{"compound": "monoclinic Fe5S8V", "space_group": "Pm, No. 6", "method": "SCAN+rVV10", "density of electronic states g(E) within roughly 0.4 eV on either side of the Fermi level [states/eV per atom]": 0.624}
{"compound": "rhombohedral FeNb3Zr2", "space_group": "R-3m, No. 166", "method": "vdW-DF-C09", "density of electronic states g(E) within roughly 0.4 eV on either side of the Fermi level [states/eV per atom]": 0.950}